Computed values

crystal; case; theory; remark; result
hydroxylated monoclinic HfO2 (-111) facet with 2.3 terminal OH and 2.3 μ-OH groups per nm²; "N atom (in C6H18N3Sn; bonded to 2 C and Sn, and to Hf of the surface; one of 2 alike) of the adsorbed product of the step O-H* + Sn(NMe2)4 → O-Sn(NMe2)3* + HNMe2, at a coverage of 0.76/nm²"; PBEsol ΔSCF on r²SCAN+rVV10 geometries; "its lab check passed, but had no case like this; the product may have lower forms"; core-level N 1s binding energy (from the vacuum level of the adsorbate-free surface, calibrated to one measured line) 403.55 eV
OH-terminated amorphous Al2O3 (7.2 OH nm⁻²); "surface O atom (bonded to H and Al, and to Al of the adsorbate; 0.5 Å below the adsorbate-free surface's top heavy atom) beside the adsorbed product of the step O-H* + AlMe3 → O-AlMe2* + CH4, at a coverage of 0.90/nm²"; HSE06 ΔSCF on r²SCAN+rVV10 geometries; "its lab check passed, but had no case like this; one small patch, and a learned potential made the glass; the surface is metastable, as it has a lower form; the product may have lower forms"; "core-level O 1s binding energy (from the vacuum level of the adsorbate-free surface, calibrated to one measured line) 538.13 eV; core-level O 1s binding-energy shift (relative to the substrate's own line) 2.14 eV"
reaction AlH3(N(CH3)3)* → AlH2(N(CH3)3)* + H* on Al/Sc-terminated Al3Sc(111) precovered with 2.5 Me-amd per nm²; 2.03 nm² cell, Me-amd: N,N'-dimethylacetamidinate; RPBE//rev-vdW-DF2; "the layer rearranges into a higher form than its reference, and a lower one may exist; it may split as it lands; the reactant is unbound in this method, so this means little"; activation barrier from the adsorbed reactant 0.18 eV
zinc-blende ZnSe; rhodium substitutional on zinc; DFT-r2SCAN; -; "distance from the Rh atom to its nearest neighbour, Se (charge +2) 2.41 Å; displacement of the Rh atom from the lattice site (charge +2) 0.00 Å; distance from the Rh atom to its nearest neighbour, Se (charge +1) 2.44 Å; displacement of the Rh atom from the lattice site (charge +1) 0.04 Å; distance from the Rh atom to its nearest neighbour, Se (charge 0) 2.51 Å; displacement of the Rh atom from the lattice site (charge 0) 0.04 Å"